First-principles data

Fe2Si8As3P5 in P1, P1 order with 58% unlike pairs | LAK (remark: doubtful: it includes the strain energy of another functional's geometry) | enthalpy of formation: -0.03 eV per atom
Be3 Mg1 Se4 in P-43m, -1.5% biaxial strain in the (001) plane | GFN1-xTB (tight binding) | strain energy: 3.501 meV per atom | mean biaxial stress (tension positive): -2.017 GPa
Pt1 S3 Sn1 Te1 in P3m1, -0.8% uniaxial strain along [11-20] | TPSS | density of states within about 0.2 eV of the Fermi energy: 0.255 states/eV per atom
Na2 O4 P1 Tl1 in I-42m | SevenNet-l3i5 (machine-learned potential) | lowest optical phonon frequency at Γ (imaginary shown as negative): 43.68 cm^-1